1. MoO₂Br₂ adsorbate on tetragonal MoSi₂(112) (Si termination) precovered with CH₃ at 6.5 nm⁻², in-plane cell area 1.24 nm²: optB88-vdW//rev-vdW-DF2 (remark: the same calculation in rev-vdW-DF2 missed its lab check on clean surfaces; the surface itself rearranges; the layer rearranges into a higher form than its reference, and a lower one may exist; it may split as it lands; an adsorbed state may be short-lived; the layer has a lower arrangement that the search missed; may include a further rebuilding of the surface) adsorption energy penalty vs. the clean surface (positive = weaker binding) 1.42 eV
2. H2O adsorbed on Ru(0001) precovered with 0.6 cymene per nm², 1.59 nm² cell, cymene: p-cymene: RPBE//rev-vdW-DF2 (remark: the same calculation in rev-vdW-DF2 missed its lab check on clean surfaces; the clean surface's cell may differ in width) adsorption energy penalty vs. the clean surface (positive = weaker binding) 0.06 eV
3. aluminum adatom on aluminum-precovered rhodium (111) (11.4 × 10¹⁴ preadsorbed atoms/cm²), in-plane cell area 1.57 nm²: RPBE//rev-vdW-DF2 (remark: the same calculation in rev-vdW-DF2 missed its lab check on clean surfaces; the surface itself rearranges; the layer has a lower arrangement that the search missed; the search may have missed a lower arrangement of the layer; the clean surface's cell may differ in width) adsorption energy penalty vs. the clean surface (positive = weaker binding) -0.11 eV
4. SiH₃ adsorbate on Mo(321) precovered with acetylacetonate (acac) at an areal density of 1.8 nm⁻², 1.67 nm² cell, acac: acetylacetonate: r²SCAN+rVV10//rev-vdW-DF2 (remark: the same calculation in rev-vdW-DF2 missed its lab check on clean surfaces; the layer has a lower arrangement that the search missed; the clean surface's cell may differ in width) adsorption energy penalty vs. the clean surface (positive = weaker binding) -0.15 eV
5. Co(CO)₃(NO) adsorbate on Si-terminated CoSi₂(111) bearing 5.4 Co atoms nm⁻², in-plane cell area 1.12 nm²: optB88-vdW//rev-vdW-DF2 (remark: the same calculation in rev-vdW-DF2 missed its lab check on clean surfaces; an adsorbed state may be short-lived; it may split as it lands; it binds differently on the clean surface) adsorption energy penalty vs. the clean surface (positive = weaker binding) -2.29 eV
6. TiI₄ on aluminum-terminated γ-TiAl(110) with a pre-existing hydrogen coverage of 8.8 atoms per nm², in-plane cell area 1.37 nm²: r²SCAN+rVV10//rev-vdW-DF2 (remark: the same calculation in rev-vdW-DF2 missed its lab check on clean surfaces; the energy of spin polarization is rev-vdW-DF2's; the slab's lower magnetic state isn't used; it binds differently on the clean surface) adsorption energy penalty vs. the clean surface (positive = weaker binding) -1.75 eV
7. Si₂H₆ adsorbed on the N(CH₃)₂-precovered Si-terminated TaSi₂(10-12) surface (3.9 N(CH₃)₂/nm²), in-plane cell area 1.53 nm²: rev-vdW-DF2 (remark: this method missed its lab check on clean surfaces; an adsorbed state may be short-lived; an adsorbate has partly split; it may split as it lands; it binds differently on the clean surface) adsorption energy penalty vs. the clean surface (positive = weaker binding) 1.07 eV
8. Si3H8 adsorbed on Si-terminated MnP-type RhSi(011) (axes b < a < c) precovered with 4.4 CH2CHCH2 per nm², in-plane cell area 1.58 nm²: rev-vdW-DF2 (remark: this method missed its lab check on clean surfaces; an adsorbed state may be short-lived; it may split as it lands; it binds differently on the clean surface) adsorption energy penalty vs. the clean surface (positive = weaker binding) 0.67 eV